First-principles data

r²SCAN+rVV10 on rescaled rev-vdW-DF2 geometries gives one Ir atom filling a single Ti vacancy 1.0 Å beneath the Si-terminated (111) facet of TiSi$_2$ (C54) (cell edges a₀ < b₀ < c₀) (remark: the same calculation in rev-vdW-DF2 missed its lab check on pure metals; the clean surface is partly reconstructed) a reaction energy ΔE for host + Ir(s) → Ir-substituted host + Ti(s) of -0.13 eV and a segregation energy E$_{seg}$ with respect to the same type of site at a depth of 4.7 Å (negative if this site is favoured) of -1.16 eV.

r²SCAN+rVV10 on rescaled rev-vdW-DF2 geometries gives a single As-for-Mo substitution 4.6 Å deep in the Mo/Si-terminated (110) slab of tetragonal MoSi$_2$ (remark: the same calculation in rev-vdW-DF2 missed its lab check on pure metals) a ΔE$_{sub}$ (As from AsH$_3$(g) − 3/2 H$_2$(g), Mo to Mo(s)) of 5.08 eV.

rev-vdW-DF2 predicts that stepped Rh(211) with one Rh atom at a depth of 4.5 Å replaced by Sb (remark: this method missed its lab check on pure metals) has a ΔE$_{sub}$ (Sb from SbH$_3$(g) − 3/2 H$_2$(g), Rh to Rh(s)) of -1.59 eV.

BEEF-vdW on rescaled rev-vdW-DF2 geometries gives substitutional P at a site 4.6 Å below the Mo(100) surface (remark: the same calculation in rev-vdW-DF2 missed its lab check on pure metals) a ΔE$_{sub}$ (P from PH$_3$(g) − 3/2 H$_2$(g), Mo to Mo(s)) of 0.32 eV.